- TiO2 (anatase, 16 f.u.) with Mg on 1 of the Ti sites and 2 H in interstitial positions, lowest arrangement found, stress-free, space group P1, the ideal anatase cell's axes a ≤ b: DFT (PBEsol) (remark: not checked against measurements; includes local shifts around the defects) site-averaged Ti polar displacement δa 0.017 Å, polar displacement parallel to b averaged over titanium sites 0.003 Å, average Ti polar off-centering along c 0.002 Å, ionic polarisation using formal charges 2.1 μC/cm2
- perovskite SrTiO3:Hf (1 Hf_Ti per 4 f.u.), (001) film at -2% biaxial strain, space group P4, pseudocubic axes a ≤ b: DFT (PBEsol) (remark: not checked against measurements; for one orientation of the dopants; omits the quantum motion that keeps real SrTiO3 non-polar; includes local shifts around the defects) site-averaged Ti polar displacement δa 0.000 Å, polar displacement parallel to b averaged over titanium sites 0.000 Å, average Ti polar off-centering along c 0.103 Å